DFT results

reaction AlCpCl* → Al(Cp)* + Cl* on Al/Rh-terminated RhAl(110) by r2SCAN+rVV10//rev-vdW-DF2 (remark: the same calculation in rev-vdW-DF2 missed its lab check) => Ea from the adsorbed reactant 0.82 eV
loss of one H atom from adsorbed SiH2I to the surface, forming SiHI* and H*, on Si-terminated MoSi2(112) in the tetragonal phase by r2SCAN+rVV10//rev-vdW-DF2 (remark: the same calculation in rev-vdW-DF2 missed its lab check) => Ea from the adsorbed reactant 0.66 eV
loss of one H atom from adsorbed SiHI2 to the Mo(111) surface, leaving SiI2* and H* by RPBE//rev-vdW-DF2 (remark: the path may rise further; only an estimate, as no saddle converged; further bonds break past the saddle) => Ea from the adsorbed reactant 0.00 eV
loss of one H atom from adsorbed CNH2 to the Rh(111) surface, leaving CNH* and H* by rev-vdW-DF2 (remark: this method missed its lab check) => Ea from the adsorbed reactant 1.37 eV
cyclo[CH(SiH)CHCHCHCH]* → cyclo[CH(Si)CHCHCHCH]* + H* on Si-terminated C54-TiSi2(111) by RPBE//rev-vdW-DF2 => Ea from the adsorbed reactant 0.52 eV
formation of cyclo[CCCH2CHCCCHCH2]* and H* from cyclo[CCCH2CH2CCCH2CH]* on the Ir(211) facet by optB88-vdW//rev-vdW-DF2 (remark: the same calculation in rev-vdW-DF2 missed its lab check) => Ea from the adsorbed reactant 0.87 eV
decomposition of adsorbed Al(Me-amd)Cl to adsorbed Al(Me-amd) and adsorbed Cl on Al3Sc(111) terminated by both Al and Sc, Me-amd: N,N'-dimethylacetamidinate by RPBE//rev-vdW-DF2 (remark: the top lies below the separated reactants or products) => Ea from the adsorbed reactant 0.15 eV
reaction Ru(cymene)(chd)* → Ru(cyclo[C(CH(CH3)2)CHCHC(CH2)CHCH])(chd)* + H* on Ru(0001) precovered with 10.1 H per nm², 1.59 nm² cell, chd: 1,3-cyclohexadiene, cymene: p-cymene by optB88-vdW//rev-vdW-DF2 (remark: the same calculation in rev-vdW-DF2 missed its lab check on clean surfaces' barriers; the search may have missed a lower arrangement of the layer) => Ea from the adsorbed reactant 0.44 eV, transition-state destabilization relative to the clean surface, both energies referenced to the gas (positive = less stable) 0.38 eV
reaction SiHOCH(CH2N(CH3)2)(CH3)* → SiOCH(CH2N(CH3)2)(CH3)* + H* on Ni/Si-terminated NiSi(010) (axes b < a < c) by r2SCAN+rVV10//rev-vdW-DF2 (remark: the same calculation in rev-vdW-DF2 missed its lab check; the surface itself rearranges; the barrier may be too low, as DFT didn't follow the whole path) => Ea from the adsorbed reactant 0.71 eV
the reaction CH2CHCHCH* → CHCHCHCH* + H* on N/Ti-terminated TiN(100) by RPBE//rev-vdW-DF2 => Ea from the adsorbed reactant 1.41 eV
the reaction Hacac* → acac* + H* on Si-terminated MnP-type RhSi(011) (axes b < a < c), Hacac: acetylacetone (enol), acac: acetylacetonate by optB88-vdW//rev-vdW-DF2 (remark: the same calculation in rev-vdW-DF2 missed its lab check; the barrier may be too low, as DFT didn't follow the whole path) => Ea from the adsorbed reactant 0.57 eV, ETS relative to the gas-phase reactant -1.00 eV
conversion of the SiCl2OC(CH3)(CHC(CH3)(O)) adsorbate to acetylacetonate and SiCl2 adspecies at the Si-terminated (011) face of PtSi (Miller indices for a unit cell with b < a < c), acac: acetylacetonate by RPBE//rev-vdW-DF2 (remark: the barrier may be far too high, as the path may not begin at the reactant's lowest pose) => Ea from the adsorbed reactant 1.61 eV
reaction AlH(N(CH3)2)2* → Al(N(CH3)2)2* + H* on Al/Co-terminated CoAl(110) by optB88-vdW//rev-vdW-DF2 (remark: the same calculation in rev-vdW-DF2 missed its lab check) => Ea from the adsorbed reactant 0.11 eV, ETS relative to the gas-phase reactant -3.16 eV
loss of the CH3N(CH3)CH2C(CH3)O ligand from Ni(CH3N(CH3)CH2C(CH3)O)* to the Ni(111) surface, leaving Ni* by rev-vdW-DF2 (remark: this method missed its lab check; close to its periodic image, so may depend on the cell's size) => Ea from the adsorbed reactant 0.68 eV
surface reaction Ta(NH2)F4(a) → Ta(NH)F4(a) + H(a) on the N termination of ε-TaN(10-11) by r2SCAN+rVV10//rev-vdW-DF2 (remark: the same calculation in rev-vdW-DF2 missed its lab check) => Ea from the adsorbed reactant 1.42 eV
reaction W(CH3C(CH2)(CH3)N)((CH3)3CN)* → W((CH3)3CN)* + CH3C(CH2)(CH3)N* on Si-terminated tetragonal WSi2(112) by RPBE//rev-vdW-DF2 (remark: the saddle has no imaginary mode on a rigid slab) => Ea from the adsorbed reactant 1.73 eV
C2H4* dissociation to 2 CH2* on W(110) by RPBE//rev-vdW-DF2 => Ea from the adsorbed reactant 0.84 eV, ETS relative to the gas-phase reactant -0.21 eV
loss of the CH3NC(CH3)NCH2 ligand from Co(CH3NC(CH3)NCH2)* to the Co(0001) surface, leaving Co* by r2SCAN+rVV10//rev-vdW-DF2 (remark: the same calculation in rev-vdW-DF2 missed its lab check) => Ea from the adsorbed reactant 0.68 eV
HCN(ads) → CH(ads) + N(ads) on NiAl(110) with mixed Al/Ni termination by optB88-vdW//rev-vdW-DF2 (remark: the same calculation in rev-vdW-DF2 missed its lab check) => Ea from the adsorbed reactant 1.26 eV, ETS relative to the gas-phase reactant 0.10 eV